Calculated properties

At the r2SCAN on HSE06 geometries level, a complex of substitutional silicon on the aluminum site and substitutional titanium on the aluminum site in wurtzite AlN in P6_3mc, hexagonal (charge -1, spin 3/2, about C1 symmetry, nucleus: Al with 4 N at 1.89 to 1.96 Å, 2.87 Å from the atom with the most spin) (remark: the isotropic part lacks core polarization) shows an a_iso(²⁷Al) of 14.1 MHz and a ²⁷Al anisotropic hyperfine constant b (A∥ = a + 2b) of 3.93 MHz.
According to DD-PBE0 on HSE06 geometries, Ga on Al's site next to N on O's site in alpha-Al2O3 in R-3c (charge 0, spin 1/2, about C1 symmetry, nucleus: Al with 5 O at 1.86 to 2.00 Å and 1 N at 1.89 Å, 1.89 Å from the atom with the most spin) (remark: the isotropic part lacks core polarization) has an a_iso(²⁷Al) of -22.7 MHz and a ²⁷Al anisotropic hyperfine constant b (A∥ = a + 2b) of 1.48 MHz.